When Sc2TiZn [P4/mmm] is calculated with PBEsol, the cell volume per atom is 18.9 Å³ per atom.
When Mo2Al [I4/mmm] is calculated with r²SCAN-L, the E_f is -0.17 eV per atom.
When YAuAgAl [Imm2] is calculated with r2SCAN, the cell parameter a is 4.793 Å, the unit-cell parameter b is 4.797 Å, the lattice constant c is 6.795 Å, the calculated density is 8.944 g/cm3, the ⟨dNN⟩ is 2.937 Å and the average distance from Al to its 8 nearest neighbors is 2.938 Å.
When CaCu2C2 [Fddd, #70] is calculated with HSE06, the cell volume per atom is 12.5 Å³ per atom.
When Ba2ZrPbO6 [Fm-3m, #225] (uniaxial strain ε = +1% along [111]) is calculated with MS0, the strain energy is 0.780 meV per atom and the longitudinal stress in uniaxial tension (+) or compression (−) is 1.851 GPa.
When Hf3S3SeTe2 [P31m] is calculated with HSE06+D3(BJ), the E_f is -1.51 eV per atom.
When LiCdBO3 [P-1, #2] is calculated with r²SCAN+D3(BJ)-ATM (remark: doubtful: it includes the strain energy of another functional's geometry), the E_f is -2.16 eV per atom.
We ran LDA on YZn3Al2 [P6/mmm, #191] and found that its E_f is -0.26 eV per atom.